Task: estimate the PBEsol on r2SCAN geometries result for nitrogen-site cadmium in vanadium nitride VN [P-6m2] (remark: not checked against measurements; a structure wasn't relaxed in its final electronic state).
Answer: heat of solution of cadmium (references: bulk Cd, N2) 13.26 eV

Q: What does rev-vdW-DF2 give for Si2Cl6 adsorbed on Si-terminated CoSi2(111) precovered with 2.7 Me-amd per nm² (1.49 nm² cell, Me-amd: N,N'-dimethylacetamidinate) (remark: the layer has a lower arrangement that the search missed)?
A: The net adsorbate charge (Bader partitioning of the electron density) is -0.08 e, the work-function difference between the surface with and without the adsorbate is 0.28 eV and the maximum harmonic vibrational wavenumber of the adsorbate is 572 1/cm.

Task: estimate the PBEsol on HSE06 geometries result for magnesium-site mercury in rocksalt MgO (charge +2, spin 1, about Oh symmetry, nucleus: Mg with 6 O at 2.03 to 2.13 Å, 4.29 Å from the atom with the most spin, mean of 6 alike) (remark: the isotropic part lacks core polarization).
Answer: ²⁵Mg isotropic hyperfine coupling constant -0.23 MHz and b(²⁵Mg) = (A∥ − a)/2 -0.23 MHz

Task: estimate the r²SCAN result for a Ga vacancy near the GaAs(110)/HfO2 interface (5.0 Å into the GaAs from interface 2, the lower (110) face of GaAs against HfO2, at a site bonded to 4 As, Fermi level at the VBM of GaAs, against α-Ga) (remark: one site in one model; not checked against measurements).
Answer: E_form(q = -2) 3.94 eV and E_form(q = -3) 4.47 eV

Q: What does r2SCAN+rVV10 give for the reaction Hf(NMe2)* + F* + HNMe2(g) → Hf(NMe2)2* + HF(g) at the added Hf atom (originally bonded to 6 F) on HfF4(100) with one added HfF4 unit (1.52 nm² cell) (remark: not checked against measurements)?
A: The ΔE_rxn for the ligand-uptake step is 1.11 eV.

Q: What does RPBE on rescaled r2SCAN geometries give for a free-standing 0.73 nm thick (100) film of PtAl [P213] (6 atomic layers, both faces Al/Pt-terminated and cut 0.92 Å above the next Al/Pt layer, with 4.2 Cl atoms/nm² adsorbed in an ordered layer on the top face, 300 K, current along the more conductive in-plane <100> axis) (remark: not checked against measurements)?
A: The ballistic-limit G/W is 3.71 G₀/nm, the area-normalized ballistic conductance is 0.388 ×10¹⁵ S/m², the specific ballistic conductance (G/A) divided by its bulk value is 1.67, the CRTA conductivity divided by the bulk value at identical τ is 1.58 and the ballistic conductance relative to the clean film along the same crystal direction is 0.793.

Task: estimate the HSE06 result for aluminum-site rhenium in ordered Ga0.75Al0.25P [P-43m] (chemically ordered alloy).
Answer: lowest stable defect charge state -1 e

Task: estimate the r2SCAN+rVV10 result for the initially bare rutile TiO2(110) surface at HBr coverage of 5.2 nm⁻² (surface unit cell of 1.15 nm²) (remark: a rebuilt layer, which a real surface needn't reach; sensitive to the slab's thickness).
Answer: valence band maximum of the slab's upper half relative to vacuum -6.92 eV and LUMO energy of the top half of the slab with respect to the vacuum level -5.63 eV

Task: estimate the HSE06 result for Fe on Ga's site next to interstitial Li in wurtzite GaN [P63mc] (charge 0, spin 2, about Cs symmetry, nucleus: Ga with 4 N at 1.92 to 1.95 Å, 3.01 Å from the atom with the most spin).
Answer: CQ(⁶⁹Ga) -7.03 MHz, asymmetry of the EFG tensor 0.03, net unpaired spin inside the atomic Voronoi polyhedron 0.008 electrons, local s-channel spin population (PAW-sphere projection) 0.002 electrons, site-projected net spin of p character (PAW sphere) 0.003 electrons and Nd↑ − Nd↓ in the atom's PAW sphere 0.003 electrons

Q: What does r²SCAN give for interstitial carbon near the interface between amorphous HfO2 and the underlying amorphous InGaZn4O7 (0.4 Å into the amorphous HfO2 from interface 2, bonded to 3 O at charge +4, bonded to 2 O + 1 Zn at charge +2, Fermi level at the VBM of amorphous InGaZn4O7, against graphite) (remark: one site in one model; not converged with the cell's size; its depth differs with its charge; not checked against measurements)?
A: The E_form(q = +4) is -5.65 eV.

Task: estimate the LAK on r2SCAN geometries result for an O atom (bonded to 3 Ga; to 1 In and 2 Ga without the defect; 2.32 Å from the defect) at an O vacancy holding two H (charge 0; as two H on metals; the missing O was bonded to 1 In, 1 Ga and 2 Zn; nearest metals Zn at 1.9 Å, Zn at 2.0 Å, In at 2.2 Å, Ga at 2.3 Å and Ga at 3.6 Å) in amorphous In-Ga-Zn oxide (In:Ga:Zn = 1:4:1) (remark: such values missed their lab check; a learned potential made the glass; includes a lasting rearrangement of the glass).
Answer: ¹⁷O quadrupole coupling constant (C_Q) 3.71 MHz

Task: estimate the DD-RSH-CAM result for antimony-site potassium in stibnite Sb2S3 [Pnma] (at the 4c position, 6 × S at ⟨d⟩ = 2.84 Å) (remark: a further charge may be stable).
Answer: maximum stable charge state 0.00 e and lowest stable defect charge state -2 e